Calculated properties

MgZnSe2 (space group P3m1), (11-20) surface, 6.1 Å film
functional: PBE
calculated band gap: 2.5 eV

RbAu4In2 (space group I4/mcm, no. 140), neutral In-on-Au antisite defect (InAu), calculated in a cell of 28 atoms
functional: PBE+D4
density of states within about 0.4 eV of the Fermi level: 0.359 states/eV per atom

B1 hafnium carbide
functional: LDA
volume: 12 Å³/atom

PbGeS3 (space group P21/c, no. 14)
functional: rev-vdW-DF2
mean spacing of the layers: 6.991 Å

Au3Bi (space group Pmmn)
functional: PET-OMat-S (machine-learned potential)
volume: 21 Å³/atom

wurtzite gallium phosphide (space group P63mc, no. 186), neutral P monovacancy (VP), (0001) biaxial strain ε = -1.5%, 36-atom cell, P-rich limit
functional: PET-OMat-S+D3(BJ) (machine-learned potential)
formation energy: 3.2 eV

ordered Si0.5Sn0.375Ge0.125 (space group Fmm2, no. 42)
functional: PBE
formation energy: 0.1 eV/atom

chalcopyrite AgGaSe2 (space group I-42d), S substituting for Se, 1 in 16
functional: r2SCAN
remark: doubtful: it includes the strain energy of another functional's geometry
substitution energy: -0.2 eV

HgIn2 (space group I4/mmm), (100) surface, 8.6 Å film
functional: PET-MAD-S 1.6 (machine-learned potential)
surface energy: 0.4 J/m2

rock-salt SiC (space group Fm-3m), B substituting for C, 1 in 27
functional: PBEsol
lattice constant a: 4.048 Å
mean distance from the doped site to its 6 nearest neighbours: 2.046 Å
change in volume per atom: 0.864 %

ZrTiInN (space group P-6m2, no. 187)
functional: r2SCAN
remark: doubtful: it includes the strain energy of another functional's geometry
formation energy: -1.2 eV/atom

tiemannite (mercury selenide), (110) surface plane, 4.3 Å slab
functional: SCAN
electron affinity: 4.3 eV

WMoN2 (space group Pmm2), (110) surface, 5.0 Å film
functional: PBEsol
mean distance to the nearest neighbour: 2.064 Å
distance between the film's outermost nuclei: 3.824 Å
shortest distance between two atoms: 2.013 Å

ordered ScAl0.5In0.5O3 (space group R3, no. 146)
functional: PBE
density: 4.814 g/cm³
mean distance to the nearest neighbour: 1.995 Å
lattice constant a: 5.260 Å
lattice constant c: 14.15 Å
mean distance from In to its 6 nearest neighbours: 2.225 Å
mean distance from Al to its 6 nearest neighbours: 1.963 Å

HfSSe, two-dimensional structure
functional: RPBE
electron affinity: 5.0 eV

Na2CeYSe4 (space group C2/m), (010) surface, 4.2 Å film
functional: SevenNet-0+D3(BJ) (machine-learned potential)
surface energy: 0.8 J/m2